Calculated properties

1. cubic HfCoPtZn (F-43m): r2SCAN sizes of spin moments (with spin-orbit coupling, Co) 1.58 μB
2. cubic Fr2LiCmI6 (Fm-3m): r²SCAN+rVV10 sizes of spin moments (with spin-orbit coupling, Cm) 6.64 μB
3. monoclinic NpSn2F8 (C2/m): r²SCAN+rVV10 sizes of spin moments (with spin-orbit coupling, Np) 2.45 μB, net spin moment (with spin-orbit coupling) 2.88 μB per formula unit
4. monoclinic Tl2PaNp2Se6 (C2/m): r²SCAN+rVV10 sizes of spin moments (with spin-orbit coupling, Pa) 0.93 μB, sizes of spin moments (with spin-orbit coupling, Np) 3.55 μB
5. Cr2Ti3Sb(PO4)6 (P1): r²SCAN+U sizes of spin moments (with spin-orbit coupling, Cr) 3.19 μB, net spin moment (with spin-orbit coupling) 7.00 μB per formula unit
6. Rb3CrPu2Te6 (C2/m): r²SCAN+rVV10 sizes of spin moments (with spin-orbit coupling, Cr) 3.37 μB, sizes of spin moments (with spin-orbit coupling, Pu) 4.78 μB
7. orthorhombic CrMnPt2 (Pmmm): r2SCAN sizes of spin moments (with spin-orbit coupling, Cr) 3.17 μB, sizes of spin moments (with spin-orbit coupling, Mn) 3.93 μB
8. monoclinic Cs2Hg2UBr6 (C2/m): r²SCAN+rVV10 sizes of spin moments (with spin-orbit coupling, U) 1.83 μB, net spin moment (with spin-orbit coupling) 1.90 μB per formula unit
9. triclinic CsPb2NiCl8 (P-1): r²SCAN+U+rVV10 sizes of spin moments (with spin-orbit coupling, Ni) 1.39 μB, net spin moment (with spin-orbit coupling) 1.03 μB per formula unit
10. Co2Pd5Pt5 (C2/m): r2SCAN sizes of spin moments (with spin-orbit coupling, Co) 2.30 μB, sizes of spin moments (with spin-orbit coupling, Pd) 0.26 μB, sizes of spin moments (with spin-orbit coupling, Pt) 0.31 μB, net spin moment (with spin-orbit coupling) 7.12 μB per formula unit
11. CsTlPaCl6 (P-31c): r²SCAN+rVV10 sizes of spin moments (with spin-orbit coupling, Pa) 0.85 μB, net spin moment (with spin-orbit coupling) 0.93 μB per formula unit
12. rhombohedral Rb2NaAmI6 (R-3m): r²SCAN+rVV10 sizes of spin moments (with spin-orbit coupling, Am) 5.80 μB, net spin moment (with spin-orbit coupling) 5.87 μB per formula unit
13. Li3Hg2PtO6 (C2/m): r2SCAN sizes of spin moments (with spin-orbit coupling, Pt) 0.16 μB
14. NiRh2Pt (I4/mmm): r2SCAN sizes of spin moments (with spin-orbit coupling, Ni) 0.99 μB, sizes of spin moments (with spin-orbit coupling, Rh) 0.55 μB, sizes of spin moments (with spin-orbit coupling, Pt) 0.27 μB, net spin moment (with spin-orbit coupling) 2.25 μB per formula unit
15. monoclinic CoIn2NpO8 (C2/m): r²SCAN+U sizes of spin moments (with spin-orbit coupling, Co) 1.81 μB
16. AgCu2SnF8 (C2/m): r2SCAN sizes of spin moments (with spin-orbit coupling, Cu) 0.43 μB, net spin moment (with spin-orbit coupling) 0.99 μB per formula unit